We ran HSE on Ba2WRe2O12 (space group #15) and found that its calculated energy band gap is 4.89 eV. We ran r²SCAN on La31InO32Se8S16 (space group #35) and found that its net magnetization is 0.00 μB per atom. When GaAlIr2Te8 (space group #10) is calculated with r²SCAN+D4, the exfoliation energy (E_exf) is 34.7 meV Å⁻² and the exfoliation energy without dispersion correction is 19.4 meV Å⁻². When Ca3Y4F18 (space group #217) is calculated with r²SCAN, the net magnetization is 0.00 μB per atom. When CoTeO3 (space group #148) is calculated with r²SCAN+U+rVV10, the formation energy is -1.20 eV atom⁻¹. When CsAlTe2 (space group #140) is calculated with HSE, the calculated energy band gap is 2.67 eV. We ran r²SCAN+rVV10 on Ag2HgSnTe3S (space group Cm) and found that its net magnetization is 0.00 μB per atom. We ran r²SCAN on Ba24IrO(BO2)(BO3)7P7 (space group #8) and found that its atomic volume is 22.6 Å³/atom. We ran r²SCAN on TiNb3Al8 (space group P4/mmm) and found that its density ρ is 4.69 g/cm3, its decomposition energy (negative if stable) is 39 meV per atom, its E_coh is 4.82 eV atom⁻¹ and its N(EF) is 0.35 per eV per atom. We ran r²SCAN+rVV10 on MgHgTe2 (space group I-42d) and found that its density ρ is 5.86 g/cm3, its decomposition energy (negative if stable) is 15 meV per atom and its E_coh is 2.47 eV atom⁻¹. We ran r²SCAN+U on Ba2CoUO6 (space group #225) and found that its atomic volume is 14.8 Å³/atom. When Hf9PdZn3Pb (space group #99) is calculated with r²SCAN+rVV10, the atomic volume is 19.8 Å³/atom.